Calculated properties

crystal & space group & system & method & remark & E$_{surf}$ [J m-2] \\
\hline
BaPtSb(11-20) slab & No. 187 & 6.9-Å-thick slab & r²SCAN & doubtful: it includes the strain energy of another functional's geometry & 0.83 \\
CuIrNi$_2$(110) slab & No. 47 & 6.3-Å-thick slab & PBE & doubtful: it includes the strain energy of another functional's geometry & 1.83 \\
Co$_2$Pd(110) slab & No. 139 & 5.5-Å-thick slab & PBEsol & - & 2.32 \\
KSbO3 & R-3 & (10-11) surface, 18.2 Å film & r2SCAN+D3(BJ) & doubtful: it includes the strain energy of another functional's geometry & 0.90 \\
anti-K2NiF4-type Bi$_2$Ca$_4$O(100) slab & - & 4.7-Å-thick slab & SevenNet-0 (machine-learned potential) & - & 0.51 \\
MnTe2 & Pa-3 & (001) surface, 12.8 Å film & PBE & - & 0.31 \\
STe$_2$Zn$_3$(010) slab & No. 8 & 18.9-Å-thick slab & PBEsol & doubtful: it includes the strain energy of another functional's geometry & 0.32 \\
CGeSi$_2$(100) slab & No. 31 & 10.2-Å-thick slab & PBEsol & - & 1.08 \\